When a substitutional iron impurity at the germanium site (FeGe) (site 1 of 2) in YGe2NbO8 [I-4m2, #119] (on 1 of 6 sublattice sites) is calculated with PBEsol+SOC (remark: doubtful), the net spin moment of the cell is 3.997 μB. We ran PET-OMat-S (machine-learned potential) on the Ti-Ni-Al compound TiNiAl2 [P3m1, #156] and found that its lowest optical phonon at the zone centre (negative if imaginary) is 101.5 cm⁻¹. We ran GGA-PBEsol on a neutral vacancy on the indium sublattice (VIn) in Au-Ag-In-Sn compound Au2Ag7InSn2 [P3m1, #156] (48 atoms/cell) and found that its density of states within about 0.4 eV of the Fermi level is 0.306 states/eV per atom. When neutral antimony on the aluminum site (SbAl) (next to 3 As and 1 Sb) in ordered Ga0.75Al0.25As0.375Sb0.625 [Pm, #6] (32 atoms/cell) is calculated with GGA-PBEsol, the mean outward shift of the defect site's first shell of neighbours is 0.242 Å and the largest shift of a host atom is 0.327 Å. When hafnium titanium chromium carbide (Hf2TiCrC4) [C2/m, #12] is calculated with HSE, the computed band gap is 0.00 eV. When neutral nickel on the zirconium site (NiZr) in Zr3PdNiCuAl3 [P-6, #174] (27-atom supercell, referenced to the pure elements) is calculated with DFT-LDA (remark: doubtful: it includes the strain energy of another functional's geometry), the defect formation energy is 2.26 eV. When the (11-20) surface of MgZn4S3Te2 [R3m] (4.0 Å film) is calculated with r²SCAN, the electron affinity is 2.84 eV. When Hf substituting for Ti in Mg2TiO4 [P4122] (1 in 4) is calculated with HSE, the computed widest gap near the Fermi level is 5.269 eV and the computed gap between filled and empty levels is 5.269 eV. We ran HISS on neutral selenium on the tin site (SeSn) (site 2 of 2) in cadmium tin selenide (CdSn3Se4) [R-3m, #166] (32 atoms/cell) and found that its computed widest gap near the Fermi level is 0.389 eV and its computed gap between filled and empty levels is 0.389 eV. We ran r²SCAN on the (100) surface of NbPd7 [I4/mmm] (3.9 Å film) and found that its surface energy is 1.83 J/m². We ran PET-OMAD-S (machine-learned potential) on a neutral vacancy on the niobium sublattice (VNb) in niobium tungsten oxide (NbWO4) [I41md, #109] (36-atom supercell, referenced to the pure elements) and found that its defect formation energy is 3.47 eV. We ran MACE-MPA-0 (machine-learned potential) on the Hf-Fe-Ga compound Hf4FeGa [P4/mcc, #124] and found that its bulk modulus is 102 GPa. We ran r²SCAN on a neutral vacancy on the aluminum sublattice (VAl) (13-fold site) in Ti-Co-Al compound TiCo2Al5 [I4/mmm, #139] (32-atom supercell, referenced to the pure elements) and found that its defect formation energy is 3.19 eV. When a substitutional hafnium impurity at the tungsten site (HfW) in D019 WCo3 [P63/mmc, #194] (on 1 of 6 sublattice sites) is calculated with GGA-PBEsol, the lattice constant a is 5.065 Å, the lattice constant c is 4.064 Å, the mean distance from the doped site to its 12 nearest neighbours is 2.576 Å and the change in volume per atom is 1.235 %. We ran GGA-PBEsol on a substitutional lithium impurity at the tin site (LiSn) in silver tin titanium sulfide (Ag2SnTiS4) [Pmn21, #31] (on 1 of 4 sublattice sites) (remark: doubtful) and found that its net spin moment of the cell is 0.433 μB and its largest spin moment on one atom is 0.035 μB. We ran GGA-PBEsol on a substitutional palladium impurity at the copper site (PdCu) in a sheet of copper tin chloride (Cu2SnCl6) (on 1 of 8 sublattice sites) (remark: doubtful) and found that its work function is 5.20 eV.